Task: estimate the r2SCAN meta-GGA result for Ga3In4As7 [R3m] (R3m-ordered, unlike-pair fraction 14%) (remark: doubtful: it includes the strain energy of another functional's geometry).
Answer: energy relative to the R3m order with 29% unlike pairs -0.563 meV/atom

Q: What does Stillinger-Weber (force field) give for Zn7S4Se3 [R3m] (R3m order with 14% unlike pairs)?
A: The energy relative to the R3m order with 29% unlike pairs is -1.190 meV/atom.

Task: estimate the DFT (PBEsol) result for Mg3Zn4O7 [R3m] (R3m order with 14% unlike pairs) (remark: doubtful: it includes the strain energy of another functional's geometry).
Answer: energy relative to the R3m order with 29% unlike pairs 0.689 meV/atom

Q: What does MACE-MPA-0 (machine-learned potential) give for Ge7S3Se4 [R3m] (R3m-ordered, unlike-pair fraction 43%)?
A: The energy relative to the R3m order with 29% unlike pairs is -0.055 meV/atom.

Task: estimate the GFN1-xTB (tight binding) result for Al4Ga3As7 [R3m] (R3m-ordered, unlike-pair fraction 43%).
Answer: energy relative to the R3m order with 29% unlike pairs -6.928 meV/atom